{"formula": "NiAgCu6", "sg": "P2/m", "xc": "DFT-r2SCAN", "shortest distance from Cu to its first shell of neighbours [Å]": 2.457, "longest distance from Cu to its first shell of neighbours [Å]": 2.677}
{"formula": "Co2Cu5Ni5", "sg": "C2/m", "xc": "DFT-r2SCAN", "shortest distance from Cu to its first shell of neighbours [Å]": 2.460, "longest distance from Cu to its first shell of neighbours [Å]": 2.575}
{"formula": "In2Cu3SnSb3", "sg": "Cm", "xc": "DFT-r2SCAN", "remark": "doubtful: the reference from which the result counts may be unsound", "shortest distance from Cu to its first shell of neighbours [Å]": 2.735}
{"formula": "IrNi4CuAl4", "sg": "Cm", "xc": "DFT-PBEsol", "shortest distance from Cu to its first shell of neighbours [Å]": 2.478, "longest distance from Cu to its first shell of neighbours [Å]": 2.660}